Computed values

interstitial Cl in amorphous In-Ga-Zn oxide (In:Ga:Zn = 4:1:1), at a site where it rests at charge -1 as a chloride ion, with Cl bonded to Zn at 2.47 Å, In at 2.49 Å, In at 2.75 Å, In at 2.96 Å, Fermi level at the conduction band minimum, against ½Cl2 by DD-PBE0 (remark: a learned potential made the glass; not checked against measurements; one site in one model) => defect formation energy E^f[X^q] for q = -1 -0.32 eV
RhH(PF3)/RhSi(011) (MnP-type, Si-terminated, axes b < a < c) by r2SCAN+rVV10//rev-vdW-DF2 (remark: the same calculation in rev-vdW-DF2 missed its lab check) => E_form using solid Rh and HF, PH3 and H2 gases as references -3.42 eV
N vacancy close to the Si3N4/GaN interface for the two polar orientations of GaN, GaN(000-1)/a-Si3N4, N face, interface 2, 5.3 Å into a-Si3N4, site coordinated by 3 Si, Fermi energy at the GaN valence-band edge, vs. N2 molecules by HISS (remark: one site in one model; includes a wider rearrangement of the stack; not converged with the cell's size; not checked against measurements) => E^f (q = +3) -3.21 eV
cyclic adsorbate cyclo[C(CH2CH3)CH2CH2CH2CH2] on a Ru(10-15) slab by r2SCAN+rVV10//rev-vdW-DF2 (remark: the same calculation in rev-vdW-DF2 missed its lab check) => formation energy relative to CH4(g) and H2(g) 4.21 eV
CCCHCCF adsorbed on Al-terminated θ-CuAl2(001) by r2SCAN+rVV10//rev-vdW-DF2 (remark: the same calculation in rev-vdW-DF2 missed its lab check) => ΔE_f (vs. CH4(g), HF(g), H2(g)) 8.51 eV
Cp adsorbed on Rh(111) precovered with 4.0 CO per nm², in-plane cell area 1.01 nm² by RPBE//rev-vdW-DF2 (remark: the same calculation in rev-vdW-DF2 missed its lab check on clean surfaces) => formation energy relative to CH4(g) and H2(g) 5.49 eV, coverage-induced change in adsorption energy from the clean surface (positive if weaker) -0.05 eV
interstitial H near the interface of amorphous SiO2 on amorphous InGaZnO4 (model 2), 2.0 Å into the amorphous SiO2 from interface 2, bonded to 1 O at charge +1, bonded to 1 Ga + 1 In at charge -1, Fermi level at the VBM of amorphous InGaZnO4, against H2 molecules by HSE06 (remark: one site in one model; its depth differs with its charge; not checked against measurements) => E^f (q = -1) 3.63 eV
substitutional N on the O site in amorphous In-Zn-O (In:Zn = 5:1), in place of an O atom that was bonded to Zn at 1.87 and 1.91 Å and In at 2.03 Å, Fermi level at the bottom of the conduction band, with 1/2 N2 and 1/2 O2 as references by DD-PBE0 (remark: a learned potential made the glass; not checked against measurements, and a related check on crystals missed; a single hole may be bound too weakly; one site in one model) => defect formation energy E^f[X^q] for q = 0 4.54 eV
holes self-trapped as a peroxide in the +2 charge state in amorphous indium zinc oxide (In:Zn atomic ratio 1:2), on atoms within a few Å of an O site at the top of the valence band, originally bonded to Zn at 1.93 Å, Zn at 1.97 Å, Zn at 2.00 Å, Zn at 2.03 Å, Fermi level at the conduction band minimum, against the perfect film by HSE06 (remark: a learned potential made the glass; not checked against measurements, and a related check on crystals missed; one site in one model) => defect formation energy E^f[X^q] for q = +2 3.33 eV
CH2NH2 adsorbate on the Ni/Si-terminated NiSi(111) facet by optB88-vdW//rev-vdW-DF2 (remark: the same calculation in rev-vdW-DF2 missed its lab check) => ΔE_f (vs. CH4(g), NH3(g), H2(g)) -0.06 eV
Al(CH3CH(CH2)CH3)(acac) adsorbed on Al/Rh-terminated RhAl(110), acac: acetylacetonate by rev-vdW-DF2 (remark: this method missed its lab check) => E_form using solid Al and CH4, H2O and H2 gases as references 3.95 eV
CH3NHCH2CH2 adsorbed on Ni(111) by r2SCAN+rVV10//rev-vdW-DF2 (remark: the same calculation in rev-vdW-DF2 missed its lab check) => ΔE_f (vs. CH4(g), NH3(g), H2(g)) 2.02 eV
an O vacancy near the interface of SiO2 on the polar faces of GaN, 0.7 Å into the amorphous SiO2 from interface 1, the Ga face, (0001), of GaN against SiO2, at a site bonded to 2 Ga + 1 Si, Fermi level at the VBM of GaN, against O2 molecules by HSE06 (remark: one site in one model; not checked against measurements) => E^f (q = +2) 1.09 eV, E^f (q = +1) 3.11 eV, E^f (q = 0) 4.61 eV, E^f (q = -1) 7.97 eV
SiClN(CH3)2 adsorbed on C54-TiSi2(111) with Si termination by optB88-vdW//rev-vdW-DF2 (remark: the same calculation in rev-vdW-DF2 missed its lab check) => formation energy w.r.t. CH4(g), NH3(g), SiH4(g), HCl(g) and H2(g) -0.20 eV
nitrogen vacancy (V_N) in the vicinity of the Si4O5N2/Si(001) interface, 2.1 Å into the a-Si4O5N2 layer from interface 1, bonded to 3 Si, E_F at E_V(Si), reference: N2 molecules by r²SCAN (remark: one site in one model; the defect moves or rebonds away from this site; not converged with the cell's size; not checked against measurements) => E^f (q = 0) 3.89 eV
Ti(CH3CH(CH3)OH)(CH3CH(CH3)O)2(NH) adsorbed on N/Ti-terminated TiN(100) by rev-vdW-DF2 (remark: this method missed its lab check) => E_f [Ti(s)/CH4(g)/H2O(g)/NH3(g)/H2(g) references] 0.48 eV